| compound | case | functional | remark | initial-state Bader charge of C (no core hole) [e] | C Bader charge (core-hole state, incl. hole charge) [e] | extra electrons in the adsorbate's Bader volumes with the core hole relative to the ground state (overestimate of charge transfer) | peak-to-peak variation of the initial-state carbon 1s shift among like atoms [eV] |
|---|---|---|---|---|---|---|---|
| pristine surface of amorphous Al2O3 | C atom (bonded to H, N and C; one of 2 alike) of intact adsorbed pyridine, adsorbed at a surface density of 0.90 × 10¹⁴ per cm² | r2SCAN on r2SCAN+rVV10 geometries | one small patch, and a learned potential made the glass; a bond of the surface opens | 0.51 | -0.71 | 0.11 | 0.06 |
| (101) face of alpha-cristobalite (SiO2) bearing 4.9 fluorine atoms per square nanometer | C atom (in C2H6N; bonded to 3 H and N; one of 2 alike) of reacted ZrCp(NMe2)3 (split into C9H17FN2Zr (with F from the slab, with no bond to the surface) and C2H6N (on Si)), adsorbed at a surface density of 0.61 × 10¹⁴ per cm² | r2SCAN on r2SCAN+rVV10 geometries | other products may be lower | 0.38 | -0.74 | 0.09 | 0.24 |